First-principles data

LDA gives Mg-doped wurtzite ZnO with Mg on 50% of cation sites ((0001) film at -1% biaxial strain, one quasi-random Zn24Mg24O48 cell) (remark: not checked against measurements) a longitudinal sound speed along c at open circuit of 7.34 km/s.
rev-vdW-DF2 predicts that CH3CH2CHC adsorbate on NbSi2(10-12), Si-terminated has a shortest bond from adsorbate C to surface Si of 1.81 Å, a shortest bond from adsorbate C to surface Nb of 2.23 Å and a longest C-C bond length within the adsorbate of 1.52 Å.
r2SCAN-D4/SMD//B3LYP-D4 with no outer waters predicts that the aqueous conversion of [Fe(C4H4O6)(H2O)4]⁺ (octahedral, sextet, ligand bound by 1 alcohol O and 1 carboxyl O, protonated at alcohol O and carboxyl O) to [Fe(C4H4O6)(H2O)3]⁺ (octahedral, sextet, ligand bound by 1 alcohol OH and 2 carboxyl O, protonated at alcohol O and coordinated alcohol O) (balanced by liquid water; ligand, in any protonation state: L-tartrate) (remark: not checked against measurements) has a standard Gibbs energy change at 25 °C of 15.3 kJ/mol.
LAK on r2SCAN geometries predicts that a Zn atom (bonded to 4 O; 3.30 Å from the defect) at interstitial H (charge -1; as H on metal; nearest metals Zn at 1.7 Å, Zn at 1.8 Å, In at 2.2 Å, Zn at 3.3 Å and Zn at 3.3 Å) in amorphous In-Zn oxide (In:Zn = 1:1) (remark: such values missed their lab check; a learned potential made the glass; usually not the lowest form at this charge; includes a lasting rearrangement of the glass) has a quadrupole coupling C_Q of ⁶⁷Zn of 21.1 MHz.
r2SCAN predicts that interstitial H in amorphous InGaZnO4 of low density (5.53 g/cm³) (32 sampled sites that can trap electrons, Fermi level at the conduction band minimum) (remark: a learned potential made the glass) has a share of sites whose stable charge is +1 of 100 %.
binary-encounter-Bethe (BEB) theory on Hartree-Fock orbitals with an ωB97M-V threshold gives gaseous Et2S2 (name: diethyl disulfide) a peak total electron-impact ionization cross section of 18.2 Å².
RPBE gives a 6-atom Co cluster on bare β-Mo2N(001) (lowest form found, unreacted with the surface) (remark: the same calculation in r2SCAN+rVV10 missed its lab check; a cluster changed between flat and heaped in this method; the flat form isn't level) a binding energy per atom against isolated adatoms (positive if bound) of 0.33 eV, an energy per atom relative to the bulk metal of 0.84 eV and a binding energy per atom against free atoms (positive if bound) of 3.52 eV.
r2SCAN+rVV10 predicts that t-ZrO2:La (P42/nmc) with 6.25% La on the cation sublattice and 1.56% charge-compensating V_O on the O sublattice (stress-free, one quasi-random Zr30La2O63 cell) (remark: not checked against measurements) has a mean optical permittivity of 5.05.
rev-vdW-DF2 gives Mo(N(CH3)2)2 adsorbed on Mo(321) a shortest bond from adsorbate Mo to surface Mo of 2.52 Å, a shortest bond from adsorbate N to surface Mo of 2.17 Å, a longest Mo-N bond length within the adsorbate of 2.17 Å and a longest C-N bond length within the adsorbate of 1.48 Å.
HSE06 predicts that polar orthorhombic (Pca21) ZrO2 with Ce on 9.38% of the cation sites (stress-free, one quasi-random Zr29Ce3O64 cell, single domain, axis 1 the long one and 3 along the polarization as counted from fluorite) (remark: not checked against measurements) has an elastic constant C11 of 329 GPa, an elastic constant C22 of 396 GPa, an elastic constant C33 of 392 GPa, an elastic constant C23 of 135 GPa, an elastic constant C13 of 102 GPa and an elastic constant C12 of 131 GPa.
r2SCAN gives an O atom (bonded to 4 Zn; 3.09 Å from the defect) at an O vacancy (charge +2; the missing O was bonded to 1 Ga and 3 Zn; nearest metals Zn at 2.1 Å, Zn at 2.2 Å, Zn at 2.3 Å, Ga at 2.4 Å and Zn at 3.5 Å) in amorphous Ga-Zn mixed oxide with a molar Ga-to-Zn ratio of 1:5 (remark: such values missed their lab check; a learned potential made the glass; includes a lasting rearrangement of the glass) a quadrupole coupling C_Q of ¹⁷O of 2.57 MHz and a field-gradient asymmetry η of 0.56.
r2SCAN+rVV10 on rescaled PBEsol geometries gives a kink site along the close-packed B step edge, with a triangular microfacet, on the (111) face of Pt (space group Fm-3m) (unreconstructed, from the vicinal (17 19 9) surface with kinks 12.5 Å apart and terraces 8.0 Å wide) (remark: this method missed its lab check; not converged with the slab's thickness or the k-mesh) a kink formation energy of 250 meV, a mean distance between thermal kinks (estimated at 25 °C for independent kinks) of 2300 nm, a mean distance between thermal kinks (estimated at 200 °C for independent kinks) of 64 nm and a mean distance between thermal kinks (estimated at 400 °C for independent kinks) of 11 nm.
r2SCAN-D4//ωB97X-D3(BJ) gives the gas-phase dissociative ionization e⁻ + n-C6H14 → nBu + C2H5⁺ + 2 e⁻ (parent molecule: hexane) a thermochemical threshold energy at 0 K of 11.59 eV.
RPBE gives N in an interstitial site of the Σ3 (111)[1-10] symmetrical tilt boundary in CsCl-structured RuAl (one solute atom per 0.62 nm²) (remark: not checked against measurements) a segregation energy from an interstitial site in bulk RuAl (negative if bound) (most stable site) of 0.16 eV.
r2SCAN+rVV10 gives a free-standing (111) slab of monoclinic (P21/c) HfO2 with 5 cation layers (with 5 H2O taken up on each face per 49 Å² cell) (remark: not checked against measurements) a surface stress along the cell's 7.26 Å edge (positive if tensile) of 0.07 N/m, a surface stress perpendicular to the cell's 7.26 Å edge (positive if tensile) of -0.95 N/m and a magnitude of the shear surface stress along the cell's 7.26 Å edge of 0.71 N/m.
r2SCAN predicts that oxygen vacancy with incorporated nitrogen near the interface between amorphous Al2O3 and the amorphous SiO2 beneath it (1.2 Å into the amorphous Al2O3 from interface 1) (remark: one site in one model; not checked against measurements) has a binding energy (positive if bound) relative to a free N atom (charge 0 before and after) of 6.45 eV and a binding energy (positive if bound) relative to a free N atom (Fermi level at the CBM of amorphous Al2O3) of 9.33 eV.
transition-state theory on r2SCAN+rVV10 gives tetrakis(dimethylamido)zirconium adsorbed on a full inhibitor layer of (dimethylamino)trimethylsilane (bound by SiMe3(NMe2) + H* → SiC3H9* + C2H7N; 2.8 per nm²) on amorphous SiO2 with 4.1 OH per nm² (1.45 nm² cell) (remark: not checked against measurements; one patch of a glass that a learned potential made; the slab has a lower form; with estimated vibrations) a Arrhenius activation energy of molecular desorption (250 °C) of 0.63 eV, a log10 of the prefactor of molecular desorption in s⁻¹ (250 °C) of 19.0, a log10 of the rate constant of molecular desorption in s⁻¹ (150 °C) of 11.5 and a log10 of the rate constant of molecular desorption in s⁻¹ (250 °C) of 12.9.
ωB97X-D3(BJ) gives gaseous Nb(SiH3)F4⁺ (doublet, rearranged, cation of: tetrafluoro(silyl)niobium) a zero-point energy of 0.948 eV.
PBEsol gives tetragonal (P42/nmc) HfO2 with Si on 12.5% of the cation sites (stress-free, one quasi-random Hf28Si4O64 cell) (remark: the same calculation in r2SCAN+rVV10 missed its lab check; the tetragonal cell is distorted, and is tetragonal only on average; the cell is held, and may deform if free) a mean static permittivity (at fixed strain) of 26.9, a lowest principal static permittivity (at fixed strain) of 17.8, a middle principal static permittivity (at fixed strain) of 26.0 and a highest principal static permittivity (at fixed strain) of 37.0.
RPBE//rev-vdW-DF2 predicts that a (310) slab of CuAl (space group C2/m) (outer planes as cut: Cu/Cu/Al/Al at depths of 0.0/0.3/0.6/0.7 Å, axes: 12.1 × 4.1 × 6.9 Å) (remark: not checked against measurements) has a surface energy (at mid-range chemical potentials) of 1.27 J/m².
RPBE on rescaled r2SCAN geometries gives a free-standing 1.24 nm thick (111) film of Cu (space group Fm-3m) (6 atomic layers, with 9 O atoms/nm² adsorbed in an ordered layer on the top face) (remark: this method missed its lab check on elements' work functions) a work function (mean of the top and bottom faces) of 5.52 eV.
r2SCAN gives In-doped 4H-SiC (P6₃mc, 3.0×10²¹ cm⁻³, 6.25% of C sites substituted) (periodic array of neutral dopants, site beside 4 Si (hexagonal), at the undoped r2SCAN lattice, site symmetry 3m, no spin-orbit coupling) (remark: not checked against measurements; another form is close in energy, and other methods may prefer it; the conduction band edge is ill-defined) a shift on doping of the fourth-lowest level into which the conduction band edge splits of 0.384 eV and a spectral weight of the fourth-lowest level into which the conduction band edge splits of 15 %.
ωB97X-D3(BJ) predicts that gaseous TaH5 (name: tantalum pentahydride) has a shortest Ta-H distance (center to ligand) of 1.754 Å, a longest Ta-H distance (center to ligand) of 1.793 Å, a smallest H-Ta-H angle of 78 degrees and a largest H-Ta-H angle of 125 degrees.
ωB97M-V//PBE0-D3(BJ) gives the gas-phase reaction SiH3Ph → SiH3 + Ph (remark: not checked against measurements) a bond dissociation enthalpy at 298 K of 413.2 kJ/mol, a Gibbs energy of reaction at 298 K and 1 bar of 363 kJ/mol, a Gibbs energy of reaction at 500 K and 1 bar of 327 kJ/mol and a Gibbs energy of reaction at 700 K and 1 bar of 293 kJ/mol.
rev-vdW-DF2 gives the reaction CHCHC* → CHC* + CH* on Al/Sc-terminated Al3Sc(111) (remark: the saddle has no imaginary mode on a rigid slab) a C-C distance in the transition state (breaking bond) of 2.30 Å, a net Bader charge on the adsorbate in the transition state of -2.93 e and a zero-point correction to the forward barrier of -0.12 eV.
ωB97M-V/SMD//B3LYP-D4 gives the first intermediate (INT1) of the SiH2(GeH3)-GeH3 + H2F3⁻ reaction in water (Si–Ge bond cleavage, cluster model of SiGe) (3 further explicit waters, etchant at 1 mol/L, associative path; at this point: adduct) a Si-Ge Wiberg bond order (bond to the leaving group) of 0.95, an intrinsic atomic orbital charge on the central Si of 0.60 e, an intrinsic atomic orbital charge on the leaving Ge of 0.17 e and a Si-F Wiberg bond order (new bond) of 0.30.
PBEsol ΔSCF on r2SCAN+rVV10 geometries gives a surface Ti atom (bonded to 3 N; level with the surface's top heavy atom; one of 12 alike) of bare TiN(111), ending in Ti (remark: its lab check passed, but had no case like this) a core-level Ti 2p3/2 binding-energy shift (relative to the substrate's own line) of -0.82 eV.
B2GP-PLYP-D3(BJ)//ωB97X-D3(BJ) gives gaseous RuMe⁺ (quintet, cation of: methylruthenium) (remark: a ground state's spin is unsure) an electronic energy of the triplet relative to the quintet of 0.33 eV.
HSE06 on r2SCAN+rVV10 geometries gives a free-standing (110) slab of monoclinic (P21/c) Hf0.5Zr0.5O2 with 8 cation layers (Hf and Zr in alternate planes, at -3% biaxial strain, bare) (remark: this method missed its lab check; the k-mesh can miss a band edge) an ionisation energy (from the bulk band edge, face with the higher vacuum level) of 7.06 eV and an ionisation energy (from the bulk band edge, face with the lower vacuum level) of 7.02 eV.
B2GP-PLYP-D3(BJ)//ωB97X-D3(BJ) gives the gas-phase dissociative electron attachment e⁻ + V(NEtMe)3 → V(NEtMe)2⁻ + NEtMe (remark: not checked against measurements) a thermochemical threshold energy at 0 K of 2.97 eV.
PBEsol gives the Mo adatom on Al-terminated C2/m Al8Mo3(001) (ideal cut, lowest-energy termination, cell with β = 101°) (remark: the same calculation in r2SCAN missed its lab check on pure metals' adatoms; uses lower magnetic states in which it wasn't relaxed) a migration barrier (along [0-10]) of 1.18 eV and an activation energy of diffusion, formation plus migration (along [0-10], stoichiometric crystal at 300 °C) of 2.13 eV.
r2SCAN+rVV10 predicts that the reaction Zr* + pyridine(g) → Zr(py)* (py = pyridine) at the added Zr atom (originally bonded to 6 F) on β-phase ZrF4(100) with a single added ZrF4 unit (1.54 nm² cell) (remark: not checked against measurements) has a reaction energy of the ligand's uptake of -1.69 eV.